DFT results

## gas-phase SbI3 fragmenting into SbI2 and atomic iodine
B2GP-PLYP-D3(BJ)//ωB97X-D3(BJ) results
remark: not checked against measurements
bond dissociation energy at 0 K: 2.08 eV

## gas-phase dissociation LaCl2(NEtMe) → LaCl(NEtMe) + Cl
ωB97M-V//ωB97X-D3(BJ) results
remark: not checked against measurements
bond dissociation energy at 0 K: 5.52 eV

## gas-phase dissociation ZnEt(OMe) → Zn(OMe) + C2H5
ωB97M-V//ωB97X-D3(BJ) results
remark: not checked against measurements
bond dissociation energy at 0 K: 2.96 eV

## gas-phase GeOCl fragmenting into GeO and atomic chlorine
B2GP-PLYP-D3(BJ)//ωB97X-D3(BJ) results
remark: not checked against measurements
bond dissociation energy at 0 K: 1.10 eV